Computed values

When Al replacing Si at the (211) twin in C11b-structured MoSi2 (0.85 nm² per solute atom) is calculated with r2SCAN (remark: not checked against measurements), the change in ideal work of separation per segregant atom, Rice-Wang thermodynamic model, segregant at its most favourable site on either fracture surface (negative if embrittling) is 0.66 eV, the segregation-induced change in ideal work of fracture per unit area, solute at its most stable site on either fracture surface is 0.12 J m⁻² and the fracture-surface segregation energy, lowest over the sites of both surfaces, relative to substitutional solute in bulk MoSi2 (negative = attractive) is -0.01 eV.
We ran scalar-relativistic ωB97M-V on the cobalt–mercury neutral-atom pair in isolation (lowest-lying state found, classical elastic scattering, repulsive part of the interaction, vs. relative kinetic energy) (remark: not checked against measurements) and found that its transport cross section at 100 eV is 4.65 Å², its transport cross section at 300 eV is 2.91 Å², its transport cross section at 1000 eV is 1.63 Å² and its transport cross section at 3000 eV is 0.913 Å².
When a Ga atom (bonded to 4 O; 3.37 Å from the defect) at an O vacancy holding two H (charge +2; as one H on metal and a hydroxyl; the missing O was bonded to 2 Ga and 1 Zn; nearest metals Ga at 1.9 Å, Ga at 2.0 Å, Zn at 2.9 Å, Ga at 3.3 Å and Ga at 3.3 Å) in amorphous multicomponent oxide with In, Ga and Zn cations in a mole ratio of 1:3:2 is calculated with r2SCAN (remark: such values missed their lab check; a learned potential made the glass), the quadrupole interaction constant C_Q of the ⁷¹Ga nucleus is -13.3 MHz and the quadrupolar asymmetry is 0.86.
When an O atom (bonded to 2 In and 1 Ga; 3.31 Å from the defect) at interstitial H (charge -1; as H on metal; nearest metals Zn at 1.6 Å, In at 2.3 Å, In at 2.6 Å, Ga at 3.4 Å and In at 3.6 Å) in amorphous In-Ga-Zn oxide (In:Ga:Zn = 2:2:1) is calculated with r2SCAN (remark: such values missed their lab check; a learned potential made the glass; usually not the lowest form at this charge), the ¹⁷O quadrupole coupling C_Q (eQV_zz/h) is 4.53 MHz and the quadrupolar asymmetry is 0.37.
When a Mo atom (bonded to 6 C) of intact adsorbed Mo(CO)6 on bare monoclinic HfO2(-111) (coverage 0.76 per nm²) is calculated with r2SCAN ΔSCF on r2SCAN+rVV10 geometries (remark: its lab check passed, but had no case like this; its calibration, in a metal, may not carry over; less sure for a transition metal in a compound), the Mo 3d5/2 XPS peak position on a binding-energy scale zeroed at the adsorbate-free surface's vacuum level and calibrated with one measured line is 233.15 eV.
We ran CCSD(T)//PBE0-D3(BJ) on the gas-phase reaction Ru(CH2CHCHCH2)(CO)3 → Ru(CH2CHCHCH2)(CO)2 + CO (remark: the same calculation in ωB97M-V missed its lab check) and found that its enthalpy change for the reaction at 298 K is 163.7 kJ mol⁻¹.
We ran PBEsol + defect scattering theory on Bi on Ir's site in Ir in Fm-3m and found that its residual resistivity per atomic percent in the dilute limit is 4.58 μΩ cm per at.%.
We ran r2SCAN on Cu at the coincidence interface of Ru(0001) with N-terminated WC-type TaN(0001) (substituting on the most open Ru site, one solute atom per 1.01 nm², matched at 16:13 surface cells, rotated by 13.9°, TaN strained by 2.2% and 2.2%) (remark: not checked against measurements; an idealized interface, with no sites tried inside the TaN) and found that its dopant or impurity segregation energy, bulk Ru substitutional site as zero (negative if trapped) is -0.11 eV.
We ran detailed balance with unit sticking on RPBE//rev-vdW-DF2 on Al/Ir-terminated IrAl(110) with adsorbed H2O (remark: the same calculation in rev-vdW-DF2 missed its lab check on binding energies) and found that its log10 of the thermal desorption rate constant k_des in s⁻¹ at 200 °C is 13.4, its log10 of the thermal desorption rate constant k_des in s⁻¹ at 300 °C is 13.6 and its log10 of the thermal desorption rate constant k_des in s⁻¹ at 400 °C is 13.8.
We ran one-shot HSE06 on r2SCAN+rVV10 orbitals and geometries on a free-standing (101) film of 8 cation layers cut from tetragonal (P42/nmc) ZrO2 (indexed on a 3.6 × 3.6 × 5.2 Å cell, with 4 H2O taken up on each face per 45 Å² cell) (remark: the same calculation in r2SCAN+rVV10 missed its lab check) and found that its γ_surf (mean of both faces, relative to the crystal and free H2O at 0 K) is -0.17 J m⁻² and its adsorption energy per H2O relative to the bare film (negative if favorable) is -0.947 eV.
We ran r2SCAN+rVV10 on a MoS2(bottom)/WS2(middle)/MoS2(top) trilayer in AbA CaC AcA registry (stacking written from the bottom layer up, anion sites capitalized, lattice mismatch fully accommodated by strain) (remark: not checked against measurements) and found that its interlayer electron transfer from layer 1 up to layer 2 is -2.74 ×10¹² cm⁻² and its interlayer electron transfer from layer 2 up to layer 3 is 1.00 ×10¹² cm⁻².
We ran ωB97X-D3(BJ) on gaseous Mg(EtCp)2⁺ (doublet, cation of: bis(ethylcyclopentadienyl)magnesium) and found that its vibrational zero-point energy is 7.651 eV.
We ran CCSD(T)//ωB97X-D3(BJ) on gaseous HNEtMe (name: ethylmethylamine) and found that its VIE is 8.88 eV and its ionization energy (adiabatic) is 8.16 eV.
When In on Si's site in zinc-blende GeSi in F-43m (ordered model, charge -1) is calculated with PBEsol, the shortest In–Ge distance around In (×4) is 2.54 Å and the spring constant along the In–Ge axis for each of the 4 nearest Ge atoms is 7.4 eV/Å².
When Pd_6 on clean Ti-terminated TiN(111) (lowest-lying isomer found, unreacted with the support) is calculated with PBEsol (remark: the same calculation in r2SCAN+rVV10 missed its lab check; a larger cell may hold a lower, longer shape; the program warned about an electronic state; the slab's magnetism may be an artefact), the E_b/n relative to isolated adatoms (positive = attractive) is 0.27 eV.
We ran PBEsol (partly with r2SCAN force constants) + T-matrix on substitutional molybdenum on the gallium site in α-gallium nitride (in the q = +3 charge state) (remark: not checked against measurements; the defect's scattering is probably a little low; a weak resonance can come from the cell's size; from a small supercell, whose images affect the defect strongly) and found that its resonance frequency for phonon scattering is 7.4 THz.